Computed values

r2SCAN gives In1 Pd3 Sn4 Sr2 [P-4m2] an a of 4.549 Å and a c-axis lattice parameter of 11.69 Å.

r2SCAN+rVV10 predicts that the (11-20) surface of Ti4C2GeSn [P-6m2] (7.8 Å film) has a surface energy γ of 2.47 J/m².

PBEsol gives the (100) surface plane of Cs1 Cu1 Na2 S2 [I4/mmm] (7.4 Å film) a mean nearest-neighbour distance of 2.517 Å, a slab thickness d between the centres of the outermost atoms of 5.309 Å and a separation of the closest pair of atoms of 2.090 Å.

HSE06 gives Al replacing Ge in Ge1 Rh4 Ti1 Zn2 [P4/mmm] (1 in 4) an average DOS within approximately ±0.4 eV of the Fermi level of 0.187 states/eV per atom.

r2SCAN predicts that the (001) surface plane of Be1 Br3 Tl1 [C2/m] (10.8 Å film) has an E_vac − E_VBM of 6.89 eV.

r2SCAN predicts that the (001) surface plane of Ni4 P2 Y1 [P42/mnm] (7.1 Å film) has a surface energy γ of 1.89 J/m².

r2SCAN gives the neutral In vacancy in Ge2 In1 Sr5 [Fmmm] (32-atom cell) a mean radial displacement of the defect's first coordination shell (positive outward) of 0.072 Å and a maximum host-atom displacement Δr_max of 0.128 Å.

rSCAN predicts that a neutral Mg-on-Ca antisite (site 2 of 2) in Ca4Mg3H14 [P31m] (63-atom cell) has a calculated largest energy gap near the Fermi level of 3.558 eV and a calculated occupied-unoccupied gap of 3.558 eV.

LDA predicts that the (110) surface plane of Ru1 Zr5 [P4/mmm] (9.2 Å film) has an average DOS within approximately ±0.2 eV of the Fermi level of 1.169 states/eV per atom.

HSE06 predicts that a film, in (10-10) orientation, of Mg1 Sr5 (about 12 Å thick ({11-20} on the underlying hexagonal axes), with Ca for the outermost Sr) has a workfunction of 2.57 eV.

EV93 predicts that a neutral Bi vacancy in LiSc2BiO6 [R3] (40-atom cell) (remark: doubtful) has a calculated largest energy gap near the Fermi level of 1.598 eV.

MS0 predicts that MnFe2Ni [P3m1] has an average DOS within approximately ±0.2 eV of the Fermi level of 0.843 states/eV per atom, a mean magnitude of the group velocity on the Fermi surface of 3.067 10⁵ m/s, a spin polarisation near the Fermi level of -60.24 % and a maximum spin magnetic moment on a single atom of 3.610 μ_B.

r2SCAN predicts that the (11-20) surface plane of Al1 As1 In1 Sb1 [R3m] (4.3 Å film) has an electron affinity of 3.57 eV.

PBEsol gives the neutral Pd vacancy (site 4 of 5) in Mn1 Pd14 W1 [P4/mmm] (32-atom cell, from the pure elements) a formation energy of 1.59 eV.

HSE06 predicts that C2 Ta2 V1 [R-3m] has a calculated band gap of 0.00 eV.

SevenNet-0 (machine-learned potential) gives Mn1 Mo1 Nb6 [Cmmm] an enthalpy of formation of -0.07 eV per atom.

rev-vdW-DF2 predicts that the (0001) surface plane of Al1 Mg2 Pd1 [P63/mmc] (17.2 Å film) has a calculated band gap of 0.00 eV.

HSE06 gives a neutral Ti-on-Nb antisite in C1 Ga1 Nb1 Ti1 [P63mc] (32-atom cell) an average DOS within approximately ±0.4 eV of the Fermi level of 0.255 states/eV per atom.

HSEsol predicts that the (100) surface of YGe [Pnma] (3.9 Å film) (remark: doubtful: it includes the strain energy of another functional's geometry) has a surface energy γ of 1.77 J/m².

HSE06 predicts that a neutral interstitial N atom in Hf1 Pd1 Zn4 [P6/mmm] (36-atom cell, from the pure elements) (remark: doubtful: it includes the strain energy of another functional's geometry) has a formation energy of -0.31 eV.

rVV10 predicts that I replacing Se (site 1 of 3) in S7 Se3 Sn4 Zr1 [P3m1] (1 in 9) (remark: doubtful) has a substitutional energy of -0.16 eV.

MS-PBEl gives a two-dimensional crystal of platinum diselenide [R-3m] (1 layer) an electron affinity of 4.08 eV.

PBEsol predicts that Au replacing W in tungsten diphosphide [Cmc21] (1 in 12) has an average DOS within approximately ±0.4 eV of the Fermi level of 0.232 states/eV per atom.

r2SCAN+D4 predicts that Al3 In4 P7 [R3m] has a calculated largest energy gap near the Fermi level of 1.393 eV and a calculated occupied-unoccupied gap of 1.393 eV.

HSE06 gives the (11-20) surface plane of Hf2 N4 Ti1 V1 [R-3m] (4.6 Å film) (remark: doubtful: it includes the strain energy of another functional's geometry) a surface energy γ of 2.83 J/m².

r2SCAN+SOC gives the (11-20) surface plane of Ge3 Sn1 [R-3] (10.3 Å film) an average DOS within approximately ±0.2 eV of the Fermi level of 0.305 states/eV per atom.

r2SCAN+D3(BJ)-ATM gives vanadium replacing Ti in a sheet of Hf1 S1 Se3 Ti1 (1 in 6) a workfunction of 5.87 eV.

r2SCAN predicts that Zr replacing Hf in Al1 Ge4 Hf2 [P-4m2] (1 in 8) has an average DOS within approximately ±0.4 eV of the Fermi level of 0.258 states/eV per atom.

SevenNet-l3i5 (machine-learned potential) gives Co2 Fe3 Ni5 [P3m1] an enthalpy of formation of -0.03 eV per atom.

LDA gives the (11-20) surface plane of Ba1 I1 Sb1 Sr1 [R3m] (9.8 Å film) an E_vac − E_VBM of 3.27 eV.

GAM gives Nb replacing Se (site 2 of 2) in ε-indium monoselenide (1 in 16) (remark: doubtful: the moment doesn't fit the electron count, so bands are partly filled on this k-mesh) a M_tot per cell of 0.779 μ_B and a maximum spin magnetic moment on a single atom of 0.670 μ_B.

r2SCAN gives a neutral Co-on-Ni antisite in FeCoNi4S8 [I-4m2] (28-atom cell) an average DOS within approximately ±0.4 eV of the Fermi level of 0.507 states/eV per atom.